Calculated properties

| Formula | Space group | Case | Method | Remark | Energy relative to the P4/mmm order [meV/atom] |
|---|---|---|---|---|---|
| Mg$_4$La$_3$Sr | I4$_1$/amd | - | HSE06 | doubtful: it includes the strain energy of another functional's geometry | 1.056 |
| Ca3PbSe4 | I4/mmm | - | WC | doubtful: it includes the strain energy of another functional's geometry | 0.077 |
| NiRu$_2$Hf$_3$ | I4/mmm | I4/mmm order with 56% unlike pairs | HSEsol | doubtful: it includes the strain energy of another functional's geometry | 3.967 |
| ZrInN$_2$ | Imma | - | LDA | doubtful: it includes the strain energy of another functional's geometry | 16.20 |
| Ir3CuAl4 | I4/mmm | I4/mmm order with 50% unlike pairs | HSEsol | doubtful: it includes the strain energy of another functional's geometry | 4.562 |
| Pb4SSeTe2 | Imm2 | - | LAK | doubtful: it includes the strain energy of another functional's geometry | -19.72 |
| PdPtSb$_4$ | Fd$\bar{3}$m | - | OFR2 | doubtful: it includes the strain energy of another functional's geometry | 0.866 |
| Cu9In2Ge | I4/mmm | I4/mmm order with 67% unlike pairs | r2SCAN+SOC | doubtful: it includes the strain energy of another functional's geometry | 11.08 |
| SnCaS$_2$ | Fd$\bar{3}$m | - | LDA | doubtful: it includes the strain energy of another functional's geometry | 50.28 |
| Sc4Ru3Pd | I4/mmm | - | GAM | doubtful | 2.022 |
| Sc2AsSb | R-3m | - | HSE06 | doubtful: it includes the strain energy of another functional's geometry | -48.65 |
| Mn$_3$Ta$_2$Hf | I4/mmm | I4/mmm order with 56% unlike pairs | MACE-MPA-0 (machine-learned potential) | - | 1.768 |